[SG4] Zr2AgAuZn4 (space group Amm2) (remark: doubtful: it includes the strain energy of another functional's geometry): mixing enthalpy with respect to Cmcm ZrAuZn2 and Cmcm ZrAgZn2 = 1.979 meV atom⁻¹